Calculated properties

r2SCAN meta-GGA run on Al5Rh4Ru (P4/mmm) finished: ratio of absorption cross-section to particle volume for a small sphere suspended in water at wavelengths of 400 to 700 nm = 18 μm²/μm³, ratio of absorption cross-section to particle volume for a small sphere suspended in water at wavelengths of 700 to 1350 nm = 6.7 μm²/μm³
HSE06 hybrid DFT run on K3RbCs4F8 (R-3m) finished: bandgap calculated with spin–orbit coupling (SOC) = 7.49 eV
r2SCAN meta-GGA run on Ta3W3B4 (Amm2) finished: Ta 5d partial density of states at the Fermi level per eV per Ta atom = 0.39, W 5d partial density of states at the Fermi level per eV per W atom = 0.49, B 2p partial density of states at the Fermi level per eV per B atom = 0.094
r2SCAN+U run on AgNi2TeO6 (P1) finished: conduction-band effective mass along the [110] axis = 0.99 m0, electron mass 15° off the c-axis = 3.0 m0, electron effective mass along a direction 28° from [1−10] = 8.5 m0
r2SCAN meta-GGA run on NaClO2F2 (Cmcm) finished: linear pressure coefficient of Eg = 70.5 meV/GPa, theoretical V(dE_g/dV) = -1.47 eV, theoretical volume deformation potential of the minimum direct band gap = -1.47 eV, bulk modulus = 20.9 GPa
r2SCAN meta-GGA run on MoNi3Te4 (P-43m) finished: number of electrons in occupied 5p states per Te atom = 4.3, occupied Te 5p band centre relative to EF = -3.60 eV
r2SCAN+rVV10 run on La4SiSb2 (I-42d) finished: m(La) = 0.10 μ_B
r2SCAN meta-GGA run on Sc4Nb2Sn3N3 (C2/c) finished: volume = 16.3 Å³/atom
r2SCAN meta-GGA run on SnCu4Ca2Sb3 (P-4m2) finished: number of electrons in occupied 3d states per Cu atom = 9.8, occupied Cu 3d band centre relative to EF = -3.25 eV, number of electrons in occupied 5s states per Sn atom = 1.7, occupied Sn 5s band centre relative to EF = -7.19 eV, number of electrons in occupied 5p states per Sn atom = 3.1, occupied Sn 5p band centre relative to EF = -3.39 eV
r2SCAN meta-GGA run on ScSr2F7 (P21/c) finished: electric field gradient Vzz at Sc = -1.85 ×10²¹ V/m², ηQ(Sc) = 0.72, absolute value of the nuclear quadrupole coupling constant of scandium = 9.84 MHz, highest Sc NQR frequency = 1.99 MHz
r2SCAN meta-GGA run on In2CoMg (Cmcm) finished: Co 3d partial density of states at the Fermi level per eV per Co atom = 0.40, In 5s partial density of states at the Fermi level per eV per In atom = 0.044, In 5p partial density of states at the Fermi level per eV per In atom = 0.27
r2SCAN+U run on Ta2Co2LaSr3O12 (P1) finished: magnetization M = 0.00 μ_B/atom
r2SCAN+rVV10 run on InTl3Li2I6 (C2/m) finished: number of electrons in occupied 5p states per I atom = 5.4, centre of gravity of the occupied I 5p states with respect to the top of the valence band = -2.46 eV
r2SCAN meta-GGA run on Co2RhAl3 (P4/mmm) finished: formation energy from the elements = -0.74 eV atom⁻¹
r2SCAN meta-GGA run on BiY5P4 (R-3m) finished: Y 4d partial density of states at the Fermi level per eV per Y atom = 0.20, Bi 6s partial density of states at the Fermi level per eV per Bi atom = 0.002, Bi 6p partial density of states at the Fermi level per eV per Bi atom = 0.45, P 3p partial density of states at the Fermi level per eV per P atom = 0.036
HSE06 hybrid DFT run on TlAg2RuBr8 (P2/m) finished: highest Ru on-site moment magnitude within atom-centered spheres = 0.75 μ_B